Compound; Space group; System; Theory; Remark; Result
SiCl4 adsorbed on Co/Si-terminated CoSi(100) precovered with 2.6 acac per nm²; -; 1.56 nm² cell, acac: acetylacetonate; optB88-vdW//rev-vdW-DF2; "the same calculation in rev-vdW-DF2 missed its lab check on clean surfaces; the clean surface's cell may differ in width; it binds differently on the clean surface"; change in adsorption energy from the clean surface (positive if weaker) 0.11 eV
the reaction Ru(Me-amd)2(CO)2* → Ru(CH3NC(CH3)NCH2)(Me-amd)(CO)2* + H* on Al-terminated RuAl(100) precovered with 22.3 Ru per nm²; -; 1.61 nm² cell, Me-amd: N,N'-dimethylacetamidinate; harmonic transition-state theory on RPBE//rev-vdW-DF2; "an adsorbed state may be short-lived; the search may have missed a lower arrangement of the layer; may be too fast, as any rise to the separated fragments isn't counted"; "log10 of the forward rate constant in s⁻¹ (200 °C) 11.7; log10 of the forward rate constant in s⁻¹ (300 °C) 12.0; log10 of the forward rate constant in s⁻¹ (400 °C) 12.3"
InP(110) (clean surface); -; "I atom (in H2ISi; bonded to Si, and to In of the surface) of reacted SiH2I2 (split into H2ISi (on In and P) and I (on In)), adsorbed at a surface density of 0.68 × 10¹⁴ per cm²"; HSE06 ΔSCF on r²SCAN+rVV10 geometries; "its lab check passed, but had no case like this; other products may be lower"; core-level I 3d5/2 binding energy (from the vacuum level of the adsorbate-free surface, calibrated to one measured line) 625.46 eV
amorphous Al2O3 on amorphous InGa3Zn2O8; -; "In atom (bonded to 5 O at 2.00 to 2.23 Å; 2.8 Å from the defect's centre; 1.6 Å into the amorphous InGa3Zn2O8 from the interface) at an O vacancy with added 2 H (charge +4; 0.4 Å into the amorphous Al2O3 from the interface) in a stack"; HSE06 ΔSCF; "atoms' shifts narrowly missed their lab check; one small model of the interface; includes a wider rearrangement of the stack; an unsure alignment; the passivant doesn't stay bonded at the defect"; core-level In 3d binding-energy shift (relative to the mean line inside the amorphous InGa3Zn2O8 without the defect) 1.14 eV
pristine (-111) facet of m-HfO2; -; "surface Hf atom (bonded to 6 O, and to Cl of the adsorbate; 1.4 Å below the adsorbate-free surface's top heavy atom; one of 4 alike) beside reacted WCl6 (split into Cl5W (on Hf and O) and Cl (on Hf)), adsorbed at a surface density of 0.76 × 10¹⁴ per cm²"; PBEsol ΔSCF on r²SCAN+rVV10 geometries; "its lab check passed, but had no case like this; its calibration, in a metal, may not carry over; other products may be lower; less sure for a transition metal in a compound"; core-level Hf 4f7/2 binding energy (from the vacuum level of the adsorbate-free surface, calibrated to one measured line) 21.18 eV
ordinary Al–O bond near the interface between the Al2O3 film and the As-terminated In0.5Ga0.5As(001) surface; -; 1.0 Å into the amorphous Al2O3 from interface 1, the upper As-terminated (001) face of In0.5Ga0.5As against Al2O3, total charge 0, reaction: Al-O + HCl → Al-Cl + H-O; HSE; "one path at one site in one model; the bonds that change differ from those named; an end point may not be fully relaxed; the path dips below its start; not checked against measurements"; energy of the initial state relative to the neutral site alone and HCl in the gas 0.77 eV
splitting of surface-bound WOCl4 into adsorbed WCl4 and one oxygen adatom on the silicon-terminated (112) face of tetragonal WSi2 precovered with 6.4 chlorine atoms per square nanometer; -; surface cell area 1.24 nm²; r²SCAN+rVV10//rev-vdW-DF2; "the same calculation in rev-vdW-DF2 missed its lab check on clean surfaces' barriers; the surface itself rearranges; the layer has a lower arrangement that the search missed; the saddle has no imaginary mode on a rigid slab; the layer rearranges into a higher form than its reference, and a lower one may exist; may include a further rebuilding of the surface; DFT didn't follow the whole path; the saddle is mainly another motion than the bond's breaking"; activation barrier from the adsorbed reactant 1.33 eV
AlN; -; mercury substituting for aluminum (HgAl), charge +1, spin 1, about Cs symmetry, nucleus: N with 3 Al at 1.85 to 1.90 Å and 1 Hg at 2.11 Å, 3.52 Å from the atom with the most spin, mean of 2 alike; HSE; -; "principal ¹⁴N hyperfine value (smallest in size) -1.87 MHz; principal ¹⁴N hyperfine value (middle in size) -3.49 MHz; principal ¹⁴N hyperfine value (largest in size) 9.14 MHz; core-polarization part of the isotropic ¹⁴N hyperfine coupling -4.57 MHz"
TiSi2(C54)(001), rearranged from the bare surface, at 3.8 adsorbed Br per nm²; -; 1.57 nm² surface cell; r²SCAN+rVV10; "a rebuilt layer, which a real surface needn't reach; from a provisional projection"; "mean Br-Ti ICOHP (added Br bonded to 1 Ti) -3.99 eV; mean Br-Ti bond order ICOBI (added Br bonded to 1 Ti) 0.84"
a bilayer of SnSSe (S-Sn-Se from the bottom) on HfSe2 in AbC AbC stacking; -; sites lettered from the bottom, anions in capitals, strained to a common lattice; r²SCAN+rVV10; not checked against measurements; "valence band maximum relative to the vacuum above (at Γ) -5.668 eV; share of the valence band maximum on layer 1 from the bottom 100 %; share of the valence band maximum on layer 2 from the bottom 0.00 %; conduction band minimum relative to the vacuum above (at M) -5.101 eV; share of the conduction band minimum on layer 1 from the bottom 14 %; share of the conduction band minimum on layer 2 from the bottom 86 %"
beta-Ga2O3; -; calcium-indium pair (CaGa–InGa), charge +1, spin 1, on the Ga site with 6 O at a mean 2.00 Å and the Ga site with 6 O at a mean 2.00 Å, about C1 symmetry, nucleus: In with 6 O at 2.07 to 2.22 Å, part of the defect, 3.76 Å from the atom with the most spin; HSE; the isotropic part lacks core polarization; "principal ¹¹⁵In hyperfine value (smallest in size) -1.20 MHz; principal ¹¹⁵In hyperfine value (middle in size) -1.78 MHz; principal ¹¹⁵In hyperfine value (largest in size) -1.93 MHz"
AP-stacked bilayer of GaSe-structured AlTe with the AbbA BaaB stacking sequence; -; stacking written from the bottom layer up, anion sites capitalized; rev-vdW-DF2; not checked against measurements; "interlayer shear mode of rigid layers 13.0 cm-1; interlayer breathing mode of rigid layers 25.0 cm-1"
NO on the Hf/N-terminated (100) surface of HfN; -; -; detailed balance with unit sticking on rev-vdW-DF2; this method missed its lab check on binding energies; "log10 of the desorption rate constant in s⁻¹ (200 °C) -14.2; log10 of the desorption rate constant in s⁻¹ (300 °C) -8.8; log10 of the desorption rate constant in s⁻¹ (400 °C) -5.0"
Ge; Fd-3m, no. 227; ordered Be-for-Ge substitution (1 per 16 Ge sites), neutral Ge15Be supercell, space group F-43m, (111)[11-2] shear, all other stress components relaxed; RPBE; -; "true shear stress (at 21% shear strain) 4.46 GPa; true shear stress (at 24.5% shear strain) 4.80 GPa; true shear stress (at 28% shear strain) 4.97 GPa; true shear stress (at 31.5% shear strain) 5.00 GPa; true shear stress (at 35% shear strain) 4.97 GPa; true shear stress (at 38.5% shear strain) 4.80 GPa"
a-Ga-Zn-O (cation ratio Ga:Zn = 2:1); -; "Zn atom (bonded to 3 O and 1 H; to 5 O without the defect; 1.91 Å from the defect) at an O vacancy holding one H (charge +1; as H on metal; the missing O was bonded to 2 Ga and 2 Zn; nearest metals Ga at 2.2 Å, Zn at 2.4 Å, Ga at 2.4 Å, Zn at 2.6 Å and Ga at 3.5 Å)"; LAK on r²SCAN geometries; "such values missed their lab check; a learned potential made the glass"; quadrupole coupling C_Q of ⁶⁷Zn 28.9 MHz
bare α-quartz SiO2(0001), closed by siloxane bridges; -; "gain peak (mostly the antisymmetric C-H stretch of CH3 bonded to N; the lower in wavenumber of 2 such) in the infrared difference spectrum (after less before, reacting groups only, field normal to the surface, 20 cm-1 line width) of the step SiMe3(NMe2) → SiMe3* + NMe2*, 1.4 nm² cell"; r²SCAN+rVV10; "such values missed their lab check in r2SCAN+rVV10; the product may have lower forms"; harmonic wavenumber 3024 cm-1